First-principles data

With GGA-PBE, we obtain for C15 ZrMo2 (Fd-3m) a length of lattice vector a of 7.607 Å. In the lab, it shows a = 7.596 Å (C15). Calculations on lead at the gallium position (Pb_Ga) in Ga3ScAl2N6 (P31m) (16.7% Pb-doped) with GGA-PBE yield a length of lattice vector a of 5.720 Å, a cell length c of 5.247 Å, a mean dopant-site bond length (CN = 4) of 2.315 Å and a relative change in mean atomic volume of 4.945 %. With PBE+D3(BJ), we obtain for ordered HfSe0.25S0.75Te (P3m1) a length of lattice vector a of 7.499 Å, a cell length c of 6.289 Å, a crystal density of 7.588 g cm⁻³, a mean nearest-neighbour distance of 2.657 Å and a mean spacing of neighbouring layers of 6.288 Å. With GGA-PBEsol, we obtain for NiSi2 (Immm) (under +2% of biaxial strain in the (110) plane) a length of lattice vector a of 3.749 Å, a unit cell dimension b of 3.887 Å and a cell length c of 5.497 Å. Calculations on Mg substituting for Bi in GeBiSbSe4 (R3m) (1 in 4) with rev-vdW-DF2 yield a length of lattice vector a of 4.016 Å, a cell length c of 39.24 Å, a mean dopant-site bond length (CN = 6) of 2.799 Å and a relative change in mean atomic volume of -1.970 %. With GGA-PBEsol, we obtain for lead at the indium position (Pb_In) (next to 4 Sb) in In4BAs2Sb3 (Cm) (on 1 of 12 sublattice sites) a length of lattice vector a of 7.485 Å, a unit cell dimension b of 4.319 Å, a cell length c of 18.07 Å, a mean dopant-site bond length (CN = 4) of 2.870 Å and a relative change in mean atomic volume of 1.172 %. Calculations on sodium at the hafnium position (Na_Hf) in HfZrCN (R3m) (on 1 of 7 sublattice sites) with GGA-PBE yield a length of lattice vector a of 3.281 Å, a cell length c of 16.05 Å, a mean dopant-site bond length (CN = 6) of 2.421 Å and a relative change in mean atomic volume of 0.557 %. Calculations on aluminum at the zinc position (Al_Zn) in MgZn2O3 (I-4m2) (-2.4% biaxial strain in the (001) plane, 1/18 doping) with GGA-PBEsol yield a length of lattice vector a of 3.160 Å, a cell length c of 14.00 Å, a mean dopant-site bond length (CN = 4) of 1.800 Å and a relative change in mean atomic volume of 0.009 %.